compound  space group  system  theory  remark  result  experimental value
PtS6Zr2  P-31m  under biaxial strain of +2% in the (0001) plane  rev-vdW-DF2  -  median ħω of optical transitions 3.011 eV; strain energy 6.160 meV atom⁻¹; mean in-plane stress (negative in compression) 2.312 GPa  -
VMo3S7Se  P3m1  -  DFT-LDA  -  total magnetic moment per atom 0.03 μB/atom  -
AuNi4RuSi6  Pmm2  -  SevenNet-l3i5 (machine-learned potential)  -  lowest zone-centre optic mode frequency (negative when imaginary) 29.76 cm⁻¹  -
Ge2Nb5Ru  P-4m2  -  HSE  -  mean density of states in a window of roughly ±0.2 eV centred on E_F 0.318 states/eV per atom  -
Cd3Be5S4Se4  P3m1  at 8 GPa  GGA-PBEsol  -  volume 17.4 Å³/atom  -
As2BGa2P  Imm2  +3% biaxial (001) strain at constant perpendicular cell length  GW (G0W0@r²SCAN)  -  theoretical E_gap 0.99 eV  -
Al3GaInP7Y2  Cm  -  GGA-PBEsol  -  harmonic average of the effective mass of holes over crystal directions 0.966 mₑ  -
TaPd2Au  I4/mmm  -  SCAN+rVV10  -  volume 15.4 Å³/atom  -
Au3Sn  Fm-3m  -  GGA-PBEsol  -  volume 18.7 Å³/atom  -
SrCF  C2/m  -3% biaxial strain in the (001) plane  PET-MAD-S 1.6 (machine-learned potential)  -  volume 17.1 Å³/atom  -
Sr2TeSeV4O16  C2/m  +1% uniaxial strain along [100]  HSE  -  theoretical E_gap 2.46 eV  -
gallium(III) arsenate (GaAsO4)  C2/m  -  CHGNet 0.3.0+D3(BJ) (machine-learned potential)  doubtful: it relaxed to a cell whose proportions differ from the given one's by over 8%  bulk modulus 151 GPa  -
CsCl-type RuV  -  P = 12 GPa  HSE  -  theoretical E_gap 0.00 eV  RuV (CsCl type, Pm-3m) at ambient pressure: band gap 0 eV (a metal, no gap)
Cs2RbKCd4P4  C2/m  -1% biaxial strain in the (010) plane  HSE  -  theoretical E_gap 1.01 eV  -
Ag3Cu4Pt  Pmm2  under biaxial strain of +1.5% in the (100) plane  r²SCAN  -  volume 14.3 Å³/atom  -
Ca2CrIO3  P4/nmm  in the Ca2CrO3Br lattice  HSE12  -  harmonic average of the effective mass of holes over crystal directions 1.429 mₑ; largest local spin magnetic moment μ_spin 2.492 Bohr magnetons  -
CoCr2Se6Ti  R3  -  r²SCAN  -  ΔE_f -0.78 eV atom⁻¹  -
CoGeV  P4/nmm  -  r²SCAN  -  volume 14.3 Å³/atom  -
BaHfAs2O8  P-3m1  -  GGA-PBEsol  -  lowest zone-centre optic mode frequency (negative when imaginary) -55.94 cm⁻¹; optical absorption threshold at 10 per micron 4.894 eV; 589 nm reflectivity 9.887 %; real part of the complex refractive index at 589 nm 1.917; 589 nm extinction coefficient 0.000; real part of the complex refractive index at 193 nm 2.166  -
BiI6MgTl  P312  -  r²SCAN  -  volume 43.8 Å³/atom  -
Ba4SbSe8Y  Cmmm  -  SCAN  doubtful: it includes the strain energy of another functional's geometry  ΔE_f -1.65 eV atom⁻¹  -
ErO8Tl3V2  P-3m1  -  r²SCAN  -  ΔE_f -2.41 eV atom⁻¹  -
Ba4Pd  Pm-3m  -  GGA-PBEsol  without LO-TO splitting  maximum zone-center phonon frequency (no LO-TO splitting) 98 cm⁻¹  -
Pd2Ti  I4/mmm  under uniaxial strain of +1.5% in the [100] direction  DFT-LDA  -  mean density of states in a window of roughly ±0.2 eV centred on E_F 0.665 states/eV per atom; ⟨v_F⟩ 3.349 10⁵ m/s  -